Computed values

| formula | symmetry | case | theory | remark | result |
|---|---|---|---|---|---|
| RhSbS3 | Pnma | Co at the Rh position (Co_Rh) | hybrid DFT (HSE06) | - | (-1/0) acceptor level above the valence band 0.74 eV; (-1/0) acceptor level below the conduction band 0.50 eV |
| AgV2Br8 | C2/m | - | hybrid DFT (HSE06) | - | calculated VBM–CBM gap 0.31 eV |
| Y2OCl2 | C2/m | - | r2SCAN+rVV10 | - | magnetization M 0.00 μB per atom |
| La3BO3N2 | Pnma | N on O's site, site 4c at 0.4 0.25 0.42, in the growth that favours it most | r2SCAN with HSE06 band edges | - | formation energy for EF in the middle of the band gap 0.84 eV |
| KIn(CO3)2 | R-3 | T/K = 300 | DFT (r2SCAN) | - | lattice thermal conductivity κL of an individual 100 nm crystallite along the a axis 3.0 W/(m K); intragranular κ_lat along the b axis (grain size 100 nm) 3.0 W/(m K); κL ∥ c (within one 100 nm grain) 1.1 W/(m K) |
| rhombohedral perovskite lanthanum aluminium oxide | - | N at the O position neighboring an Al monovacancy (N_O–V_Al) | hybrid DFT (HSE06) | - | metastable (+2/+3) triple donor level above the valence band 1.20 eV; metastable (+2/+3) triple donor level below the conduction band 4.26 eV; metastable (0/+1) donor level above the valence band 2.82 eV; metastable (0/+1) donor level below the conduction band 2.65 eV; metastable (-1/0) acceptor level above the valence band 2.44 eV; metastable (-1/0) acceptor level below the conduction band 3.03 eV |
| orthorhombic IrSi(101) on top of orthorhombic Cs2S3(110) | - | - | r2SCAN+rVV10 | this method failed a lab check: work of separation | work of separation (WoS) 0.91 J m-2 |
| RbBe2P3O10 | C2/c | Ba on Rb's site | r2SCAN with HSE06 band edges | - | (-1/+1) transition level above the valence band 5.52 eV; (-1/+1) transition level below the conduction band 2.08 eV |
| BaZn(BO3)F | P-6 | La on Ba's site, in the growth that favours it most | r2SCAN with HSE06 band edges | further charges may be stable | formation energy for EF in the middle of the band gap 0.19 eV |
| pyrite-type PdSb2(111) on top of cubic HfW2(111) | - | - | r2SCAN+rVV10 | the work of separation and contact potential missed their lab checks | work function difference (PdSb2 minus HfW2) -0.44 eV |
| Cu4AuSi | Imma | - | DFT (r2SCAN) | - | zz component of the Au electric-field-gradient tensor in its principal axis system -8.12 ×10²¹ V/m²; EFG asymmetry parameter η at the Au site 0.14; magnitude of the Au quadrupole coupling constant 107 MHz; maximum gold nuclear quadrupole resonance (NQR) frequency 53.8 MHz |
| Sr3Ge2B6O16 | P-1 | Al on Ge's site, in the growth that favours it most | r2SCAN with HSE06 band edges | further charges may be stable | charge-state 0 formation energy (EF at the VB maximum) 1.40 eV; charge-state -1 formation energy (EF at the VB maximum) 3.08 eV |
| MoMnSb | F-43m | - | DFT (r2SCAN) | The state that began with all its spins parallel has lost its moments, and lies 5.6 meV per spin above this order in r2SCAN, which is far less than parallel spins do in the model. So its spins don't follow the model, and none of these values can be relied on | mean spins by Hirshfeld partitioning (Mn) 0.92 μB |
| Rb2Y2USe6 | C2/m | - | r2SCAN+rVV10 | - | calculated VBM–CBM gap 0.80 eV |
| glassy Ta2O5 | - | interstitial Co atom (Co_i) | hybrid DFT (HSE06) | this method failed its lab check; a learned potential made the glass | site-to-site standard deviation of the ε(+3/+2) transition level relative to the valence band maximum 0.18 eV; site-to-site standard deviation of the ε(+2/+1) transition level relative to the valence band maximum 0.26 eV; site-to-site standard deviation of the ε(+1/0) transition level relative to the valence band maximum 0.11 eV |
| CaCu3Sn4O12 | Im-3 | at 600 K | DFT (r2SCAN) | - | cutoff frequency for 50% of the phonon heat transport in 100 nm grains 67 cm^-1; cutoff frequency for 90% of the phonon heat transport in 100 nm grains 470 cm^-1 |
| Mg4IrAg2 | R-3m | - | DFT (r2SCAN) | - | zz component of the Ir electric-field-gradient tensor in its principal axis system -5.20 ×10²¹ V/m²; EFG asymmetry parameter η at the Ir site 0.00; magnitude of the Ir quadrupole coupling constant 103 MHz; maximum iridium nuclear quadrupole resonance (NQR) frequency 51.3 MHz |
| BaCu2SiSeS3 | P1 | - | DFT (r2SCAN) | - | root mean square displacement (RMSD) of Ba along the crystallographic a axis at 298 K 0.120 Å; rms displacement of Ba along the b axis at 298 K 0.133 Å; root-mean-square displacement of barium along the c axis at 298 K 0.118 Å; root mean square displacement (RMSD) of Cu along the crystallographic a axis at 298 K 0.158 Å; rms displacement of Cu along the b axis at 298 K 0.124 Å; root-mean-square displacement of copper along the c axis at 298 K 0.172 Å |
| V2CoPt8 | C2/m | - | DFT (r2SCAN) | - | EFG asymmetry parameter η at the V site 0.58; zz component of the Co electric-field-gradient tensor in its principal axis system -4.04 ×10²¹ V/m²; EFG asymmetry parameter η at the Co site 0.99 |
| NiMnTeS | R3m | - | r2SCAN+rVV10 | - | root-mean-square displacement of sulfur along the c axis at 298 K 0.110 Å; u_rms of S perpendicular to c at 298 K 0.119 Å |
| LiTlIrF6 | C2/c | - | DFT (r2SCAN) | - | size of the spin moment per iridium atom with spin-orbit interaction included 0.03 μ_B |
| CsKBiF6 | P-31c | - | DFT (r2SCAN) | - | formation energy from the elements -2.61 eV per atom |
| C16H20Gd2O20S2 | P-1 | - | r2SCAN+SOC | - | orbital magnetic moment of gadolinium with spins along [1 −0.87 0.29] 0.014 μ_B; orbital magnetic moment of gadolinium with spins along [1 0.98 −0.89] 0.014 μ_B |
| ordered Na0.5Li0.5CeS2 | Imma | - | r2SCAN shifted to the HSE06 gap | - | calculated absorption onset energy minus bandgap 0.16 eV; energy at which direct absorption first reaches 10 per micrometre 5.14 eV; direct absorption coefficient at 589 nm 0.00 per μm; maximum theoretical PV efficiency for a 0.5-micrometer-thick absorber (direct absorption only) 9.3 % |
| Sr2Rh3AuSn4 | P-4m2 | 197Au Mössbauer spectrum | DFT (r2SCAN) | - | quadrupole splitting (QS) at the Au site 1.39 mm/s; zz component of the Au electric-field-gradient tensor in its principal axis system 13.1 ×10²¹ V/m²; EFG asymmetry parameter η at the Au site 0.00 |
| orthorhombic Bi2S3(100) with a Heusler Co2FeGa(110) overlayer | - | - | r2SCAN+rVV10 with HSE06 band edges | this method failed a lab check: a barrier's change between two metals on one substrate | barrier height ΦBn -0.07 eV |
| BiSb3Te6 | R-3m | positive charge carriers (holes) | r2SCAN+SOC | The undoped crystal's own electrons and holes change the coefficient by 10 μV/K or more up to 10¹⁸ per cm³ at 300 K, up to 10¹⁹ at 600 K and up to 10²⁰ at 900 K, and the second set's often at heavier doping and lower temperature too. Those values hang on the gap, and on giving electrons and holes the same relaxation time. r2SCAN usually makes a gap too narrow. HSE06 gives these bands a gap of 0.14 eV | peak relaxation-time-normalized power factor at 900 K 57 ×10¹⁰ W/(m K² s) |
| Eu2(CN2)Cl2 | C2/m | - | r2SCAN+SOC | - | orbital magnetic moment of europium with spins along [1 0 0.35] -0.012 μ_B; orbital moment μL of Eu for b-axis magnetisation -0.010 μ_B |
| Cs2PdIrO6 | P-3m1 | 193Ir Mössbauer spectroscopy | DFT (r2SCAN) | - | quadrupole splitting (QS) at the Ir site -0.38 mm/s; zz component of the Ir electric-field-gradient tensor in its principal axis system -2.45 ×10²¹ V/m²; EFG asymmetry parameter η at the Ir site 0.00 |
| IrPd2Al2 | Cmmm | - | DFT (r2SCAN) | - | EFG asymmetry parameter η at the Al site 0.43 |
| CuIn3P2Te2 | P-4m2 | - | r2SCAN+rVV10 | - | Cu RMS displacement per axis at 298 K 0.135 Å; In RMS displacement per axis at 298 K 0.111 Å; P RMS displacement per axis at 298 K 0.104 Å; Te RMS displacement per axis at 298 K 0.109 Å |
| Rb2CuV2O4(PO4)2 | P21/c | at 300 K | DFT (r2SCAN) | - | frequency at 50% cumulative lattice thermal conductivity 61 cm^-1 |